DFT results

Crystal, Space group, System, Functional, Remark, Result
polar orthorhombic (Pca21) HfO2 with Ti on 3.12% of the cation sites, -, "zero stress, single Hf31TiO64 SQS cell, homogeneous polarization switching with polar and spacer layers interchanged", DFT (LDA), the same calculation in r2SCAN+rVV10 missed its lab check; real films switch at far lower fields, "theoretical intrinsic coercivity from the steepest slope of the polarization-reversal path, forward 20.8 MV/cm; theoretical intrinsic coercivity from the steepest slope of the polarization-reversal path, backward 20.8 MV/cm"
clean (10-10) surface of AlN, -, "recoil ejection of N from the surface, N sitting 0.84 Å below the top atom, 4-fold coordinated to substrate Al, kicked straight out along the normal, lateral cell area 0.93 nm², 0 K", PBEsol on r2SCAN geometries, not checked against measurements, ΔE for removal of neutral N to infinity (all atoms frozen) 10.34 eV
freestanding anatase-phase (I41/amd) TiO2 nanosheet with (100) faces and 8 cation layers, -, "both in-plane lattice parameters strained by +2%, bare faces", r2SCAN on r2SCAN+rVV10 geometries, not checked against measurements; these methods wrongly put other TiO2 phases below rutile, energy relative to the bulk rutile (P42/mnm) phase without strain 215.3 meV per cation; energy of the equally strained crystal that it was cut from relative to the bulk rutile (P42/mnm) phase without strain -24.3 meV per cation
"4H-SiC(0001), with one H on each top Si atom", -, "reaction Si-H* + Hf(NMe2)4 → Si-Hf(NMe2)3* + HNMe2 (Hf(NMe2)4 = tetrakis(dimethylamido)hafnium), 0.98 nm² cell", optB88-vdW//r2SCAN+rVV10, "r2SCAN+rVV10 missed its lab check on barriers; from a constrained structure, not a true saddle; on the hexagonally stacked one of this polytype's two terraces", activation energy E_a referenced to the adsorbed state 0.95 eV; TS energy relative to separated reactants 0.12 eV
Rh(C2H4)Cl2 adsorbed on the Al/Rh termination of RhAl(110), -, -, rev-vdW-DF2, "some starts fell apart, so it may be short-lived", net atoms-in-molecules (AIM) charge of the adsorbate -1.24 e; adsorption-induced work function change at a coverage of one adsorbate per 1.01 nm² -0.40 eV; highest harmonic vibrational frequency of the adsorbate 3126 cm^-1
bare W(110) surface, -, "reaction Hf(MeCp)2Me(OMe) → C14H19HfO* + H* (by C-H scission; Hf(MeCp)2Me(OMe) = methoxo(methyl)bis(methylcyclopentadienyl)hafnium), surface cell area 1.13 nm², p = 10 Pa", transition-state theory on rev-vdW-DF2//r2SCAN+rVV10, this method missed its lab check on sticking probabilities; crowded by its periodic images; with estimated vibrations, log10 of the reverse rate constant in s⁻¹ at 250 °C 4.1; log10 of the reaction probability per surface collision at 250 °C 0.0
α-As2Se3, -, "H(i), each chemical potential set to the energy per atom of the pure element", DFT-HSE06, a lower state may be missing; not checked against measurements, defect formation energy at mid-gap 0.81 eV; lowest-formation-energy charge state at midgap 1 e; E_form at the VBM (q = +1) -0.22 eV; E_form at the VBM (q = -1) 2.06 eV
gas-phase reaction Ni(dmamp)2 → Ni(dmamp) + dmamp, -, dmamp: 1-dimethylamino-2-methyl-2-propoxo, PBE0-D3(BJ), a ground state's spin is unsure, "R(Ni-O_LG) in the reactant, LG = leaving group 1.832 Å; R(Ni-N_LG) in the reactant, LG = leaving group 1.949 Å; Σ(Wiberg-Mayer bond orders) to the leaving ligand 0.81; Bader charge of the leaving ligand in the reactant -0.50 e; electronic dissociation energy to frozen fragments 485 kJ/mol"
the gas-phase ligand exchange Zn(CH3)2 + Si2H6 → ZnH(CH3) + CH3SiH2SiH3, -, -, transition-state theory with Eckart tunneling on ωB97M-V//ωB97X-D3(BJ), not checked against measurements, log10 k_HPL at 100 °C (k in cm³/molecule/s) -34.2; log10 k_HPL at 200 °C (k in cm³/molecule/s) -29.9; log10 k_HPL at 300 °C (k in cm³/molecule/s) -27.1; log10 k_HPL at 400 °C (k in cm³/molecule/s) -25.1
amorphous In-Ga-Zn oxide (In:Ga:Zn = 2:3:1), -, "In atom (bonded to 6 O; 2.64 Å from the defect) at interstitial H (charge +1; as a hydroxyl; nearest metals Ga at 2.6 Å, In at 2.6 Å, Ga at 2.7 Å, In at 2.8 Å and In at 3.0 Å)", DFT-r2SCAN, "not checked against measurements; a learned potential made the glass; without the cell's charged background, about 0.2 eV higher per unit of positive charge; with the core hole its sign may differ", In 1s BE shift (initial state only) vs. mean In BE of the defect-free film -0.02 eV; defect-induced initial-state shift in the In 1s binding energy of the same atom 0.32 eV
cubic Y2O3, Ia-3, F(O), DD-RSH-CAM, a lower state may be missing; this method missed its lab check on levels, "zero-phonon line (ZPL) for hole capture at q = 0 6.11 eV; relaxation energy for hole capture in charge state 0 1.36 eV; ⟨ħω⟩ (h⁺ capture, initial q = 0) 52 meV; lower limit of the Huang-Rhys parameter for hole capture at q = 0 26.2; ΔE_b (classical, nonradiative hole capture, q = 0) 4.13 eV; PL peak position for radiative hole capture by the 0 charge state 4.75 eV"
CHC* adlayer on ε-TaN(10-11) (N termination), -, surface cell area 1.12 nm², optB88-vdW//rev-vdW-DF2, not checked against measurements; the surface itself rearranges; at best metastable in rev-vdW-DF2; lies above a mixture of thinner and denser layers in rev-vdW-DF2, mean energy of formation per adsorbate from CH4(g) and H2(g) at 8.0 per nm² 3.23 eV
"stack of MoS2, WS2 and WS2 (bottom to top) in AbA BcB CbC stacking", -, "atomic planes listed from the bottom, A/B/C for anions, layers strained to share one in-plane unit cell", HSE06 on r2SCAN+rVV10 geometries, not checked against measurements, projected weight of the lowest-energy conduction band state on layer 2 from the bottom 0.00 %; projected weight of the lowest-energy conduction band state on layer 3 from the bottom 0.00 %
hydrolytic Si–N scission by liquid H2O in a Si(NH2)3-NHSi(OH)3 cluster representing silicon nitride, -, "pure water, 3 explicit water molecules added, via the associative pathway", ωB97M-V/C-PCM//B3LYP-D4, "this method missed its lab check; the change with temperature is unreliable; probably overstates the barrier, as another protonated group would leave first; ωB97M-V's Si-N barriers are far below those from measured etch rates", per-bond log10 TST rate (rate in s⁻¹) in water alone at T = 80 °C 3.6; per-bond log10 TST rate (rate in s⁻¹) in water alone at T = 160 °C 4.1
"indium gallium oxide (amorphous, 3 In per 1 Ga)", -, "Ga atom (bonded to 5 O at 1.91 to 2.14 Å), pristine structure from quench run 4", LAK on r2SCAN geometries, such values missed their lab check; a learned potential made the glass, ⁷¹Ga NMR quadrupolar coupling parameter C_Q 23.6 MHz
dissociation of RuO(OH)⁺ into RuO and OH⁺ in the gas phase, -, -, ωB97M-V//ωB97X-D3(BJ), not checked against measurements, dissociation energy D_0 8.46 eV